Simulation summary

When a top Y atom (originally bonded to 5 O) carrying 3 Cl and 1 PEt3 (the surface has 3 H on its O atoms) on adsorbate-free Y2O3(111) (bixbyite) (surface unit cell of 1.94 nm²) is calculated with r2SCAN+rVV10 (remark: a state may be metastable), the Bader partial charge on the yttrium atom is 2.15 e, the total Bader charge of the ligands is -2.39 e, the Δz(Y), outward positive is 0.83 angstrom, the minimum Y-surface bond length is 2.15 angstrom and the remaining surface coordination of the Y atom, ligands excluded is 3.